Calculated properties

CeAcVN₄ in No. 63 by DFT (r2SCAN) -> mean atoms-in-molecules (AIM) basin volume for Ce 17.1 Å3, mean atoms-in-molecules (AIM) basin volume for Ac 20.3 Å3, mean atoms-in-molecules (AIM) basin volume for V 7.0 Å3, mean atoms-in-molecules (AIM) basin volume for N 13.3 Å3